Relaxed structures from a DFT study of interstitial O near the interface of SiO2 on 4H-SiC(11-20)

They can include metastable forms and reference structures, such as a clean host or a free molecule. Learned potentials proposed many of the starting structures, and made any amorphous part.

A periodic cell (C80H4O58Si106, charge -2), relaxed in r2SCAN:
248
Lattice="10.6618 0 0 0 10.0772 0 0.455 0.5969 26.1351" pbc="T T T"
C 8.09 2.136 0.537
Si 2.789 0.174 0.624
C 2.793 2.094 0.607
C 6.407 9.539 0.613
Si 8.108 0.232 0.714
Si 4.554 5.2 0.717
C 4.533 7.092 0.658
C 10.037 7.241 0.739
Si 6.324 7.645 0.659
Si 0.99 2.643 0.753
Si 6.318 2.743 0.77
C 0.913 4.544 0.776
C 6.319 4.616 0.82
Si 9.904 5.373 0.785
C 1.072 9.529 0.76
Si 1.158 7.687 0.89
Si 9.003 2.744 2.14
Si 0.111 0.186 2.224
Si 5.438 0.166 2.16
Si 3.678 2.682 2.189
C 3.669 4.566 2.242
C 7.257 7.124 2.22
Si 3.706 7.726 2.248
Si 9.034 7.788 2.229
C 3.664 9.631 2.198
C 9 9.674 2.234
C 0.101 2.07 2.259
C 5.445 2.055 2.261
C 9.014 4.636 2.271
Si 1.896 5.175 2.284
Si 7.235 5.24 2.307
C 1.969 7.046 2.372
C 2.783 2.071 3.746
C 8.121 2.101 3.726
C 6.347 9.629 3.726
Si 2.792 0.179 3.751
Si 8.118 0.208 3.763
Si 1 2.691 3.791
Si 6.338 2.694 3.785
C 1.006 4.573 3.817
C 6.339 4.585 3.814
Si 4.567 5.211 3.782
Si 9.899 5.225 3.807
C 4.602 7.111 3.774
C 9.905 7.128 3.782
Si 1.027 7.731 3.824
Si 6.371 7.745 3.764
C 1.018 9.622 3.764
Si 0.128 0.177 5.312
Si 5.458 0.176 5.29
C 0.121 2.069 5.324
C 5.456 2.07 5.319
Si 3.676 2.692 5.298
Si 9.008 2.703 5.297
C 3.681 4.583 5.319
C 9.012 4.59 5.332
Si 1.906 5.212 5.34
Si 7.235 5.217 5.338
C 1.916 7.108 5.346
C 7.247 7.114 5.308
Si 3.694 7.733 5.311
Si 9.018 7.744 5.318
C 3.682 9.622 5.293
C 9.007 9.635 5.302
Si 2.796 0.174 6.844
Si 8.126 0.18 6.848
C 2.792 2.069 6.837
C 8.123 2.074 6.84
C 4.582 7.107 6.841
Si 6.357 7.734 6.848
C 1.018 9.623 6.85
C 6.348 9.623 6.833
Si 1.013 2.693 6.866
Si 6.345 2.693 6.862
C 1.02 4.582 6.871
C 6.35 4.583 6.867
Si 4.575 5.212 6.861
Si 9.907 5.216 6.866
C 9.911 7.114 6.851
Si 1.027 7.734 6.873
C 5.459 2.068 8.397
C 10.789 2.07 8.402
Si 3.681 2.689 8.386
Si 9.012 2.694 8.395
C 3.691 4.579 8.394
C 9.022 4.583 8.393
Si 1.915 5.21 8.413
Si 7.246 5.212 8.404
C 1.92 7.107 8.397
C 7.25 7.108 8.379
Si 3.696 7.729 8.383
Si 9.026 7.734 8.395
C 3.685 9.617 8.378
C 9.014 9.623 8.382
Si 5.462 10.25 8.387
Si 10.792 10.254 8.399
C 2.791 2.061 9.907
C 8.123 2.068 9.926
C 1.034 4.579 9.945
C 6.364 4.577 9.936
Si 4.588 5.205 9.941
Si 9.919 5.21 9.934
C 4.595 7.1 9.9
C 9.925 7.106 9.919
Si 1.035 7.732 9.941
Si 6.37 7.729 9.925
C 1.016 9.623 9.932
C 6.349 9.619 9.921
Si 2.794 10.245 9.93
Si 8.127 10.251 9.933
Si 1.014 2.69 9.958
Si 6.348 2.687 9.952
C 7.286 7.103 11.441
Si 3.709 7.712 11.439
C 5.452 2.066 11.487
C 10.78 2.079 11.498
Si 3.676 2.68 11.451
Si 9.008 2.687 11.486
C 3.704 4.563 11.471
C 9.043 4.578 11.456
Si 1.936 5.209 11.495
Si 7.266 5.203 11.478
C 1.935 7.104 11.458
Si 9.057 7.736 11.472
C 3.684 9.603 11.459
C 9.012 9.622 11.459
Si 5.449 10.252 11.472
Si 10.787 10.261 11.489
C 2.744 2.039 12.917
C 4.658 7.032 12.898
C 8.097 2.049 13.004
C 6.389 4.566 13.021
Si 4.61 5.152 13.032
Si 9.96 5.223 12.989
C 9.96 7.111 12.998
Si 1.075 7.747 13.021
Si 6.395 7.733 12.966
C 1.002 9.622 13.015
C 6.316 9.624 12.994
Si 2.766 10.238 13.003
Si 8.097 10.236 13.01
Si 1.011 2.718 13.073
Si 6.353 2.681 13.06
C 1.094 4.62 13.056
Si 3.858 7.678 14.397
Si 3.568 2.59 14.46
Si 9.02 2.716 14.497
C 9.057 4.601 14.473
Si 7.32 5.28 14.506
C 7.274 7.146 14.5
C 2.084 7.206 14.521
Si 9.039 7.691 14.547
C 3.729 9.518 14.484
C 9.001 9.55 14.479
Si 10.705 10.246 14.545
C 5.359 2.028 14.577
C 10.747 2.052 14.587
C 3.741 4.492 14.621
Si 2.002 5.322 14.624
Si 5.459 10.211 14.596
H 8.51 9.937 15.381
H 2.849 2.065 15.636
O 4.756 7.238 15.72
O 6.453 4.978 15.849
O 9.728 6.901 15.835
O 6.199 9.433 15.84
O 3.075 9.46 15.811
O 8.415 2.266 15.927
O 10.901 2.6 15.903
O 5.458 2.659 15.898
O 0.996 5.102 15.86
Si 10.033 5.261 15.944
O 0.573 9.45 15.868
Si 5.018 4.255 16.04
Si 6.294 7.784 15.974
Si 1.789 8.393 15.968
Si 9.422 2.772 17.226
O 9.534 4.472 17.223
O 1.685 7.576 17.341
O 6.898 7.405 17.424
O 4.462 4.582 17.5
O 10.382 2.033 18.317
O 8.194 2.683 18.386
Si 1.736 7.794 18.944
Si 7.17 8.035 18.91
O 8.641 8.699 18.903
Si 4.607 4.255 19.08
O 5.886 8.999 19.148
O 3.305 8.097 19.193
O 0.632 8.904 19.323
O 3.86 2.878 19.372
O 6.136 4.197 19.531
Si 9.182 2.175 19.625
O 3.845 10.482 19.652
O 1.435 6.473 19.839
O 3.819 5.392 19.907
Si 4.437 9.027 19.853
Si 9.816 9.244 19.912
O 9.533 0.672 20.24
O 7.158 7.015 20.158
Si 3.264 1.727 20.3
O 1.672 1.823 20.337
O 10.116 3.221 20.592
O 7.805 2.305 20.724
Si 6.917 3.595 20.839
Si 2.485 5.658 20.776
Si 0.883 2.94 21.198
O 1.772 4.319 21.301
O 9.74 8.487 21.358
O 4.577 8.612 21.413
O 7.743 4.851 21.455
Si 7.176 6.327 21.618
O 3.695 1.761 21.861
O 5.728 3.36 21.935
O 3.01 6.549 22.05
O 5.672 6.367 22.242
Si 4.391 7.337 22.383
Si 4.965 2.21 22.715
O 8.129 7.044 22.724
O 0.912 2.349 22.752
Si 9.004 8.396 22.77
O 5.883 0.923 23.002
O 8.004 9.6 23.156
Si 7.185 0.681 23.906
O 4.368 7.897 23.909
O 8.069 2.039 23.971
O 10.138 8.306 23.95
O 4.478 2.795 24.141
Si 0.829 3.156 24.125
O 10.023 3.837 24.095
O 2.204 4.037 24.34
O 7.564 4.579 24.454
Si 8.628 3.329 24.745
Si 3.601 3.666 25.136
Si 3.943 8.36 25.372
Si 10.299 8.993 25.389
O 6.47 10.48 25.382
O 4.299 5.092 25.54
Si 7.744 5.819 25.503
O 7.421 7.439 25.466
O 0.972 9.96 25.529
O 3.857 9.998 25.494
O 9.157 10.13 25.545
O 0.751 2.463 25.612
H 6.006 2.896 25.745
O 9.35 5.692 25.694
O 2.458 7.749 25.716
H 1.891 5.536 26.038

A periodic cell (C80H4O58Si106), relaxed in r2SCAN:
248
Lattice="10.6618 0 0 0 10.0772 0 0.455 0.5969 26.1351" pbc="T T T"
C 8.092 2.124 0.527
Si 2.79 0.165 0.629
C 2.79 2.087 0.62
C 6.408 9.527 0.607
Si 8.109 0.22 0.709
Si 4.561 5.189 0.711
C 4.54 7.081 0.65
C 10.039 7.23 0.736
Si 6.332 7.631 0.654
Si 0.994 2.641 0.782
Si 6.317 2.733 0.767
C 0.92 4.539 0.783
C 6.327 4.605 0.815
Si 9.91 5.362 0.784
C 1.074 9.521 0.76
Si 1.162 7.677 0.89
Si 9.007 2.737 2.14
Si 0.115 0.178 2.225
Si 5.44 0.157 2.158
Si 3.684 2.676 2.195
C 3.677 4.559 2.237
C 7.262 7.115 2.214
Si 3.713 7.717 2.245
Si 9.038 7.779 2.229
C 3.669 9.622 2.195
C 9.004 9.665 2.226
C 5.451 2.045 2.256
C 0.102 2.061 2.271
C 9.019 4.628 2.267
Si 1.904 5.17 2.287
Si 7.241 5.231 2.305
C 1.976 7.039 2.369
Si 2.798 0.172 3.748
C 2.789 2.064 3.748
C 8.126 2.093 3.722
C 6.353 9.621 3.72
Si 8.123 0.2 3.757
Si 1.007 2.685 3.796
Si 6.345 2.687 3.781
C 1.014 4.567 3.817
C 6.346 4.577 3.811
Si 4.575 5.205 3.778
Si 9.907 5.219 3.803
C 4.609 7.104 3.769
C 9.912 7.12 3.778
Si 1.033 7.725 3.821
Si 6.376 7.738 3.759
C 1.024 9.614 3.762
Si 0.134 0.171 5.306
Si 5.465 0.17 5.282
C 0.128 2.062 5.325
C 5.464 2.063 5.315
Si 3.685 2.687 5.295
Si 9.017 2.697 5.291
C 3.689 4.577 5.316
C 9.02 4.584 5.328
Si 1.915 5.207 5.336
Si 7.244 5.212 5.331
C 1.924 7.102 5.343
C 7.255 7.108 5.303
Si 3.702 7.727 5.304
Si 9.025 7.738 5.311
C 3.69 9.616 5.29
C 9.015 9.629 5.296
Si 2.805 0.169 6.835
Si 8.133 0.175 6.838
C 2.801 2.064 6.836
C 8.131 2.069 6.837
C 4.592 7.102 6.837
C 9.92 7.109 6.847
Si 6.366 7.73 6.838
C 1.027 9.617 6.845
C 6.357 9.618 6.827
Si 1.024 2.688 6.858
Si 6.355 2.689 6.853
C 1.029 4.576 6.869
C 6.36 4.578 6.864
Si 4.585 5.207 6.852
Si 9.916 5.212 6.858
Si 1.035 7.729 6.864
C 5.47 2.064 8.393
C 10.799 2.065 8.397
Si 3.693 2.685 8.376
Si 9.023 2.691 8.383
C 3.701 4.574 8.391
C 9.032 4.579 8.39
Si 1.927 5.207 8.401
Si 7.256 5.209 8.393
C 1.931 7.102 8.393
C 7.261 7.104 8.374
Si 3.706 7.724 8.372
Si 9.035 7.731 8.383
C 3.696 9.613 8.373
C 9.024 9.62 8.376
Si 5.471 10.246 8.375
Si 10.802 10.248 8.386
C 2.806 2.056 9.907
C 8.134 2.066 9.924
Si 1.031 2.688 9.934
Si 6.359 2.687 9.937
C 1.045 4.575 9.942
C 6.374 4.575 9.933
Si 4.599 5.202 9.928
Si 9.931 5.209 9.92
C 4.605 7.096 9.896
C 9.937 7.104 9.915
Si 1.047 7.726 9.926
Si 6.38 7.727 9.91
C 1.029 9.617 9.924
C 6.36 9.617 9.914
Si 2.807 10.24 9.916
Si 8.137 10.248 9.916
Si 3.692 2.676 11.44
C 7.298 7.104 11.436
Si 3.722 7.708 11.426
C 5.47 2.065 11.486
C 10.792 2.073 11.48
Si 9.024 2.693 11.461
C 3.715 4.557 11.469
C 9.054 4.58 11.454
Si 1.949 5.204 11.48
Si 7.275 5.207 11.463
C 1.947 7.096 11.454
Si 9.068 7.736 11.454
C 3.698 9.599 11.453
C 9.024 9.623 11.451
Si 5.463 10.25 11.455
Si 10.801 10.251 11.465
C 2.758 2.028 12.924
C 4.671 7.03 12.896
Si 6.404 7.738 12.948
C 8.13 2.057 13.009
Si 1.038 2.71 13.006
Si 6.37 2.687 13.042
C 6.401 4.57 13.021
Si 4.617 5.153 13.018
Si 9.973 5.235 12.968
C 9.973 7.117 12.998
Si 1.095 7.736 13.005
C 1.023 9.609 12.999
C 6.33 9.629 12.985
Si 2.788 10.224 12.99
Si 8.108 10.237 12.987
C 1.099 4.607 13.056
Si 3.61 2.578 14.449
Si 3.879 7.673 14.392
C 10.759 2.018 14.536
Si 9.023 2.759 14.468
C 9.07 4.629 14.477
Si 7.314 5.303 14.492
C 2.1 7.195 14.52
C 7.281 7.162 14.495
Si 9.037 7.712 14.523
C 3.745 9.515 14.481
C 9.01 9.568 14.463
Si 10.728 10.197 14.504
C 5.403 2.033 14.559
C 3.747 4.485 14.62
Si 2.007 5.316 14.621
Si 5.475 10.215 14.579
H 8.529 9.947 15.373
H 2.992 2.01 15.654
O 0.736 2.552 15.712
O 4.776 7.247 15.728
O 0.591 9.441 15.849
O 3.09 9.458 15.811
O 6.219 9.455 15.838
O 5.517 2.677 15.876
O 6.472 5 15.858
O 0.969 5.107 15.862
Si 10.022 5.339 15.922
O 9.711 6.95 15.852
O 8.416 2.417 15.959
Si 5.033 4.265 16.013
Si 6.309 7.806 15.969
Si 1.812 8.386 15.953
O 10.786 2.075 16.995
Si 9.355 2.892 17.205
O 9.525 4.515 17.233
O 1.682 7.572 17.329
O 6.935 7.452 17.426
O 4.475 4.575 17.484
O 8.764 2.388 18.579
Si 1.759 7.741 18.929
Si 7.174 8.071 18.915
Si 4.596 4.201 19.044
O 8.623 8.806 18.955
O 3.334 8.008 19.191
O 5.883 9.019 19.173
O 3.85 2.818 19.306
O 0.651 8.854 19.342
O 6.146 4.05 19.478
O 3.734 10.418 19.567
O 1.457 6.403 19.797
Si 4.413 9.007 19.843
O 3.859 5.319 19.932
Si 9.853 9.191 19.957
Si 9.087 2.122 20.13
O 7.206 7.005 20.127
Si 3.24 1.682 20.244
O 9.722 0.673 20.298
O 1.642 1.872 20.281
O 10.129 3.188 20.754
Si 2.518 5.648 20.776
O 7.657 2.281 20.851
Si 6.769 3.625 20.918
Si 0.963 2.93 21.295
O 1.791 4.321 21.329
O 7.673 4.84 21.443
O 9.738 8.463 21.386
O 4.546 8.657 21.414
Si 7.166 6.355 21.609
O 3.678 1.682 21.799
O 5.575 3.388 21.957
O 3.011 6.574 22.02
O 5.656 6.406 22.187
Si 4.379 7.375 22.386
Si 4.888 2.16 22.734
O 8.129 7.027 22.716
O 0.993 2.303 22.801
Si 8.994 8.383 22.809
O 5.889 0.936 22.974
O 7.991 9.604 23.121
Si 7.177 0.677 23.914
O 8.063 2.037 23.944
O 4.371 7.906 23.906
O 10.134 8.297 23.961
O 4.388 2.719 24.146
O 10.023 3.785 24.052
Si 0.839 3.144 24.171
O 2.194 4.048 24.355
O 7.577 4.571 24.439
Si 8.63 3.314 24.755
Si 3.587 3.654 25.162
Si 3.945 8.359 25.382
Si 10.299 8.989 25.405
O 6.464 10.47 25.372
O 4.321 5.068 25.525
Si 7.758 5.803 25.506
O 7.438 7.425 25.458
O 0.965 9.963 25.53
O 3.858 9.997 25.49
O 9.145 10.122 25.525
O 0.743 2.461 25.642
H 6.005 2.891 25.735
O 9.367 5.659 25.682
O 2.459 7.746 25.708
H 1.9 5.529 26.045

A periodic cell (C80H4O58Si106), relaxed in r2SCAN:
248
Lattice="10.6618 0 0 0 10.0772 0 0.455 0.5969 26.1351" pbc="T T T"
C 8.092 2.124 0.526
Si 2.79 0.166 0.628
C 2.79 2.087 0.62
C 6.408 9.527 0.607
Si 8.109 0.221 0.709
Si 4.561 5.189 0.711
C 4.54 7.081 0.65
C 10.039 7.231 0.736
Si 6.332 7.632 0.654
Si 0.994 2.642 0.782
Si 6.318 2.733 0.767
C 0.92 4.539 0.783
C 6.327 4.605 0.815
Si 9.911 5.362 0.784
C 1.074 9.521 0.759
Si 1.162 7.677 0.89
Si 9.007 2.737 2.14
Si 0.115 0.178 2.225
Si 5.44 0.157 2.158
Si 3.684 2.676 2.195
C 3.677 4.559 2.237
C 7.262 7.115 2.214
Si 3.713 7.717 2.245
Si 9.038 7.779 2.229
C 3.668 9.622 2.195
C 9.004 9.665 2.226
C 5.45 2.045 2.256
C 0.102 2.061 2.271
C 9.019 4.628 2.267
Si 1.904 5.17 2.287
Si 7.241 5.232 2.305
C 1.976 7.039 2.369
Si 2.798 0.172 3.748
C 2.789 2.064 3.748
C 8.126 2.094 3.722
C 6.353 9.622 3.72
Si 8.123 0.201 3.756
Si 1.007 2.686 3.796
Si 6.345 2.688 3.781
C 1.014 4.567 3.817
C 6.345 4.578 3.81
Si 4.575 5.205 3.778
Si 9.907 5.219 3.803
C 4.609 7.104 3.769
C 9.912 7.121 3.777
Si 1.033 7.725 3.821
Si 6.376 7.738 3.759
C 1.024 9.614 3.762
Si 0.134 0.172 5.306
Si 5.465 0.171 5.282
C 0.128 2.062 5.325
C 5.463 2.064 5.315
Si 3.685 2.687 5.295
Si 9.016 2.697 5.291
C 3.689 4.577 5.315
C 9.02 4.584 5.328
Si 1.915 5.207 5.336
Si 7.244 5.212 5.331
C 1.924 7.102 5.342
C 7.255 7.109 5.303
Si 3.701 7.727 5.304
Si 9.025 7.738 5.311
C 3.69 9.616 5.29
C 9.014 9.629 5.296
Si 2.805 0.169 6.835
Si 8.133 0.175 6.838
C 2.801 2.064 6.836
C 8.131 2.069 6.837
C 4.591 7.102 6.837
C 9.92 7.109 6.847
Si 6.365 7.73 6.838
C 1.027 9.617 6.845
C 6.357 9.618 6.827
Si 1.023 2.688 6.858
Si 6.354 2.689 6.853
C 1.029 4.577 6.869
C 6.359 4.578 6.864
Si 4.585 5.208 6.852
Si 9.916 5.212 6.858
Si 1.035 7.729 6.864
C 5.47 2.064 8.393
C 10.798 2.065 8.397
Si 3.693 2.685 8.376
Si 9.023 2.691 8.383
C 3.701 4.574 8.391
C 9.032 4.58 8.39
Si 1.926 5.208 8.401
Si 7.256 5.21 8.393
C 1.93 7.103 8.393
C 7.26 7.105 8.374
Si 3.706 7.725 8.372
Si 9.035 7.731 8.383
C 3.696 9.613 8.373
C 9.024 9.62 8.376
Si 5.471 10.246 8.375
Si 10.801 10.249 8.386
C 2.805 2.057 9.906
C 8.133 2.066 9.924
Si 1.031 2.689 9.934
Si 6.359 2.687 9.937
C 1.044 4.576 9.942
C 6.374 4.576 9.933
Si 4.598 5.202 9.928
Si 9.931 5.21 9.92
C 4.605 7.096 9.896
C 9.936 7.105 9.915
Si 1.047 7.726 9.926
Si 6.38 7.728 9.91
C 1.029 9.618 9.924
C 6.36 9.617 9.914
Si 2.807 10.24 9.916
Si 8.137 10.248 9.916
Si 3.692 2.676 11.44
C 7.297 7.104 11.436
Si 3.722 7.708 11.426
C 5.47 2.065 11.486
C 10.791 2.074 11.48
Si 9.023 2.693 11.461
C 3.715 4.558 11.469
C 9.053 4.58 11.454
Si 1.948 5.205 11.48
Si 7.274 5.208 11.463
C 1.947 7.097 11.454
Si 9.067 7.737 11.454
C 3.697 9.599 11.453
C 9.024 9.624 11.451
Si 5.462 10.25 11.455
Si 10.801 10.251 11.465
C 2.758 2.029 12.924
C 4.671 7.031 12.896
Si 6.404 7.739 12.948
C 8.13 2.058 13.009
Si 1.037 2.71 13.006
Si 6.37 2.688 13.042
C 6.401 4.57 13.021
Si 4.617 5.153 13.018
Si 9.972 5.235 12.968
C 9.973 7.117 12.998
Si 1.095 7.736 13.005
C 1.022 9.61 12.999
C 6.329 9.63 12.985
Si 2.787 10.225 12.99
Si 8.108 10.238 12.987
C 1.099 4.608 13.056
Si 3.609 2.579 14.449
Si 3.879 7.674 14.392
C 10.758 2.019 14.536
Si 9.022 2.759 14.468
C 9.069 4.629 14.477
Si 7.313 5.303 14.492
C 2.1 7.196 14.519
C 7.28 7.162 14.495
Si 9.037 7.713 14.523
C 3.745 9.516 14.481
C 9.01 9.568 14.464
Si 10.728 10.198 14.504
C 5.403 2.033 14.56
C 3.747 4.486 14.62
Si 2.006 5.316 14.621
Si 5.475 10.216 14.579
H 8.528 9.947 15.373
H 2.991 2.011 15.653
O 0.736 2.553 15.713
O 4.775 7.247 15.728
O 0.59 9.441 15.849
O 3.089 9.459 15.811
O 6.219 9.455 15.838
O 5.516 2.678 15.877
O 6.472 5 15.858
O 0.969 5.107 15.861
Si 10.022 5.34 15.922
O 9.711 6.951 15.852
O 8.415 2.418 15.96
Si 5.032 4.266 16.014
Si 6.309 7.807 15.969
Si 1.812 8.386 15.953
O 10.785 2.074 16.995
Si 9.354 2.893 17.205
O 9.525 4.515 17.233
O 1.683 7.572 17.329
O 6.935 7.453 17.425
O 4.476 4.577 17.484
O 8.763 2.389 18.58
Si 1.76 7.741 18.929
Si 7.174 8.072 18.915
Si 4.595 4.199 19.043
O 8.623 8.807 18.955
O 3.335 8.004 19.19
O 5.882 9.02 19.174
O 3.85 2.816 19.302
O 0.651 8.853 19.342
O 6.145 4.047 19.478
O 3.729 10.416 19.564
O 1.457 6.402 19.796
Si 4.411 9.006 19.842
O 3.859 5.316 19.934
Si 9.854 9.191 19.956
Si 9.088 2.122 20.13
O 7.207 7.006 20.126
Si 3.239 1.682 20.241
O 9.723 0.674 20.296
O 1.642 1.872 20.281
O 10.129 3.188 20.756
Si 2.518 5.647 20.776
O 7.658 2.281 20.852
Si 6.769 3.625 20.919
Si 0.963 2.93 21.296
O 1.79 4.321 21.331
O 7.674 4.841 21.442
O 9.738 8.464 21.386
O 4.543 8.659 21.413
Si 7.166 6.355 21.608
O 3.68 1.682 21.795
O 5.577 3.389 21.96
O 3.011 6.574 22.02
O 5.656 6.408 22.185
Si 4.378 7.376 22.385
Si 4.888 2.16 22.733
O 8.129 7.027 22.715
O 0.994 2.302 22.802
Si 8.995 8.384 22.808
O 5.889 0.936 22.974
O 7.991 9.604 23.12
Si 7.178 0.677 23.914
O 8.063 2.037 23.944
O 4.371 7.907 23.906
O 10.134 8.297 23.961
O 4.385 2.718 24.145
O 10.024 3.785 24.052
Si 0.839 3.144 24.171
O 2.194 4.049 24.355
O 7.578 4.571 24.439
Si 8.63 3.314 24.754
Si 3.587 3.653 25.162
Si 3.945 8.359 25.382
Si 10.299 8.989 25.404
O 6.464 10.47 25.372
O 4.322 5.068 25.525
Si 7.758 5.803 25.506
O 7.439 7.425 25.458
O 0.965 9.963 25.53
O 3.859 9.997 25.49
O 9.145 10.123 25.525
O 0.743 2.461 25.643
H 6.006 2.891 25.735
O 9.367 5.659 25.682
O 2.459 7.746 25.708
H 1.9 5.529 26.045

A periodic cell (C80H4O58Si106), relaxed in r2SCAN:
248
Lattice="10.6618 0 0 0 10.0772 0 0.455 0.5969 26.1351" pbc="T T T"
C 8.097 2.123 0.525
Si 2.793 0.164 0.629
C 2.795 2.086 0.621
C 6.411 9.528 0.603
Si 8.113 0.219 0.709
Si 4.566 5.188 0.713
C 4.543 7.08 0.65
C 10.042 7.229 0.74
Si 6.335 7.632 0.656
Si 1 2.642 0.786
Si 6.322 2.732 0.766
C 0.924 4.538 0.785
C 6.332 4.604 0.814
Si 9.914 5.361 0.786
C 1.077 9.52 0.759
Si 1.165 7.676 0.892
Si 9.011 2.737 2.141
Si 0.118 0.177 2.226
Si 5.443 0.157 2.156
Si 3.688 2.676 2.196
C 3.68 4.559 2.237
C 7.264 7.115 2.215
Si 3.716 7.717 2.247
Si 9.041 7.778 2.232
C 3.672 9.621 2.195
C 9.007 9.665 2.225
C 5.454 2.045 2.255
C 0.105 2.06 2.272
C 9.022 4.628 2.268
Si 1.908 5.169 2.289
Si 7.244 5.231 2.305
C 1.98 7.039 2.371
Si 2.801 0.171 3.749
C 2.792 2.063 3.747
C 8.129 2.093 3.721
C 6.356 9.621 3.719
Si 8.125 0.2 3.756
Si 1.01 2.685 3.797
Si 6.348 2.687 3.781
C 1.017 4.566 3.818
C 6.348 4.577 3.81
Si 4.578 5.205 3.779
Si 9.91 5.218 3.804
C 4.612 7.104 3.77
C 9.915 7.12 3.779
Si 1.036 7.724 3.822
Si 6.379 7.737 3.76
C 1.027 9.614 3.761
Si 0.137 0.171 5.306
Si 5.467 0.17 5.282
C 0.13 2.061 5.325
C 5.466 2.063 5.314
Si 3.688 2.686 5.294
Si 9.019 2.696 5.29
C 3.692 4.576 5.315
C 9.022 4.583 5.329
Si 1.918 5.206 5.337
Si 7.246 5.211 5.332
C 1.927 7.101 5.343
C 7.257 7.108 5.304
Si 3.704 7.726 5.306
Si 9.028 7.737 5.313
C 3.692 9.615 5.289
C 9.017 9.628 5.295
Si 2.807 0.168 6.835
Si 8.135 0.174 6.838
C 2.803 2.063 6.834
C 8.133 2.068 6.834
C 4.593 7.101 6.837
C 9.922 7.108 6.849
Si 6.368 7.729 6.84
C 1.029 9.616 6.844
C 6.359 9.617 6.827
Si 1.025 2.688 6.858
Si 6.357 2.688 6.852
C 1.031 4.576 6.869
C 6.362 4.577 6.864
Si 4.588 5.207 6.852
Si 9.919 5.211 6.859
Si 1.037 7.728 6.866
C 5.471 2.063 8.39
C 10.8 2.064 8.396
Si 3.694 2.685 8.373
Si 9.025 2.69 8.38
C 3.703 4.574 8.389
C 9.034 4.578 8.39
Si 1.928 5.207 8.401
Si 7.258 5.208 8.394
C 1.932 7.102 8.394
C 7.262 7.103 8.376
Si 3.708 7.724 8.374
Si 9.037 7.729 8.385
C 3.697 9.612 8.373
C 9.026 9.618 8.376
Si 5.472 10.245 8.374
Si 10.803 10.248 8.385
C 2.804 2.056 9.901
C 8.135 2.063 9.917
Si 1.03 2.687 9.936
Si 6.36 2.685 9.934
C 1.046 4.575 9.94
C 6.377 4.574 9.934
Si 4.601 5.202 9.926
Si 9.933 5.207 9.922
C 4.607 7.095 9.897
C 9.937 7.102 9.918
Si 1.048 7.727 9.928
Si 6.381 7.726 9.913
C 1.029 9.618 9.922
C 6.361 9.615 9.914
Si 2.807 10.24 9.914
Si 8.138 10.245 9.915
Si 3.692 2.677 11.431
C 7.298 7.101 11.441
Si 3.723 7.709 11.428
C 9.025 9.617 11.45
C 5.465 2.063 11.477
C 10.793 2.075 11.485
Si 9.022 2.687 11.453
C 3.717 4.559 11.464
C 9.054 4.575 11.457
Si 1.951 5.208 11.476
Si 7.276 5.204 11.465
C 1.948 7.1 11.454
Si 9.068 7.731 11.46
C 3.697 9.599 11.452
Si 5.461 10.248 11.454
Si 10.801 10.253 11.463
C 2.765 2.032 12.91
C 4.669 7.032 12.901
C 8.103 2.04 12.983
Si 1.047 2.719 13.019
Si 6.353 2.683 13.034
C 1.106 4.617 13.049
C 6.402 4.566 13.023
Si 4.621 5.154 13.013
Si 9.974 5.226 12.975
C 9.974 7.108 13.007
Si 1.094 7.738 13.007
Si 6.404 7.733 12.955
C 1.021 9.612 12.994
C 6.325 9.623 12.986
Si 2.786 10.229 12.987
Si 8.103 10.22 12.985
Si 3.591 2.589 14.441
Si 9.012 2.72 14.415
Si 3.878 7.679 14.4
C 10.759 2.034 14.508
C 9.065 4.601 14.486
Si 7.314 5.293 14.502
C 2.096 7.208 14.527
C 7.282 7.154 14.504
Si 9.042 7.693 14.538
C 3.742 9.52 14.482
C 9.011 9.55 14.465
Si 10.72 10.215 14.487
C 5.382 2.034 14.562
C 3.753 4.492 14.608
Si 2.02 5.325 14.603
Si 5.471 10.217 14.579
H 8.529 9.937 15.37
H 2.91 2.06 15.636
O 4.778 7.256 15.737
O 0.998 5.087 15.842
O 0.589 9.484 15.848
O 3.088 9.47 15.814
O 6.219 9.46 15.837
O 8.542 2.291 15.942
O 0.436 2.499 15.862
O 5.515 2.681 15.876
O 6.469 5.001 15.87
Si 10.047 5.293 15.932
O 9.708 6.903 15.87
Si 5.028 4.268 16.009
Si 6.314 7.813 15.976
Si 1.8 8.412 15.955
Si 9.804 2.755 16.881
O 9.686 4.356 17.229
O 1.645 7.616 17.341
O 6.949 7.484 17.439
O 4.442 4.581 17.469
O 10.164 1.746 18.114
O 8.794 2.155 18.619
Si 1.726 7.777 18.942
Si 7.167 8.111 18.93
Si 4.561 4.224 19.032
O 8.605 8.873 19
O 3.308 8.013 19.202
O 5.856 9.037 19.175
O 3.867 2.817 19.307
O 0.633 8.901 19.377
O 6.114 4.121 19.472
O 3.693 10.422 19.563
O 1.409 6.436 19.802
Si 4.387 9.018 19.844
O 3.795 5.324 19.914
Si 9.837 9.188 20.026
O 7.206 7.047 20.145
Si 3.236 1.694 20.247
Si 9.082 2.067 20.247
O 1.641 1.907 20.287
O 9.679 0.626 20.553
O 7.599 2.315 20.793
O 10.103 3.176 20.803
Si 2.472 5.675 20.774
Si 6.735 3.673 20.901
Si 0.956 2.944 21.315
O 1.744 4.355 21.343
O 7.662 4.863 21.437
O 9.728 8.351 21.396
O 4.526 8.676 21.417
Si 7.144 6.375 21.615
O 3.687 1.682 21.798
O 5.558 3.411 21.952
O 2.982 6.597 22.014
O 5.621 6.406 22.159
Si 4.356 7.386 22.38
Si 4.895 2.169 22.731
O 1.009 2.304 22.812
O 8.076 7.025 22.762
Si 8.985 8.356 22.825
O 5.911 0.955 22.962
O 8.007 9.607 23.111
Si 7.193 0.679 23.909
O 8.084 2.037 23.935
O 4.367 7.905 23.904
O 10.128 8.28 23.973
O 4.393 2.717 24.146
O 10.033 3.789 24.055
Si 0.848 3.148 24.179
O 2.203 4.051 24.36
O 7.584 4.567 24.44
Si 8.64 3.314 24.756
Si 3.595 3.652 25.165
Si 3.947 8.358 25.383
Si 10.3 8.985 25.41
O 6.473 10.472 25.364
O 4.329 5.067 25.525
Si 7.762 5.803 25.506
O 7.443 7.425 25.462
O 0.966 9.96 25.529
O 3.863 9.996 25.49
O 9.148 10.121 25.524
O 0.748 2.461 25.647
H 6.011 2.89 25.734
O 9.371 5.658 25.683
O 2.462 7.745 25.709
H 1.903 5.528 26.047
